Calculated properties

Formula  Case  Theory  Remark  Result
Cu$_2$O(100) model of the Cu native oxide, with 5.6 bridging OH sites per nm²  reaction O-H* + MoCl5 → O-MoCl4* + HCl at a full inhibitor layer of butylphosphonic acid (bound by BuPO3H2 + OH* → PC4H10O3* + H2O; 5.6 per nm²), less one molecule per cell,, 1.43 nm² cell  r2SCAN+rVV10  not checked against measurements; a higher saddle may lie on the way; a surface atom is drawn up, over an unknown barrier; an unconfirmed saddle; its electronic state is in doubt; the adsorbed precursor is ionized, so this holds only at about one per cell; the reference layer relaxed to a lower form  activation barrier (from the adsorbed state) 1.24 eV
MoOI$_4$ adsorbed on the Si-terminated Mo$_5$Si$_3$(110) surface  -  rev-vdW-DF2  some starts fell apart, so it may be short-lived  Mo-O bond length within the adsorbate 2.06 Å
SiH3OCH(CH2N(CH3)2)(CH3) adsorbed on Ni-terminated δ-Ni2Si(100) (axes b < a < c)  -  rev-vdW-DF2  some starts fell apart, so it may be short-lived  zero-point energy change on adsorption -0.01 eV; net Bader charge on the adsorbate 0.06 e; work function change on adsorption (one adsorbate per 1.05 nm²) -0.81 eV; highest harmonic wavenumber of the adsorbate 3100 cm-1
InGaZnO$_4$ (amorphous)  O atom (bonded to 3 In and 1 Zn; 3.28 Å from the defect) at an O vacancy holding two H (charge +2; as one H on metal and a hydroxyl; the missing O was bonded to 1 Ga and 3 Zn; nearest metals Zn at 1.8 Å, Zn at 1.9 Å, Zn at 2.7 Å, Ga at 3.1 Å and In at 3.4 Å)  r²SCAN  such values missed their lab check; a learned potential made the glass  quadrupole coupling C_Q of ¹⁷O -3.42 MHz; field-gradient asymmetry η 0.32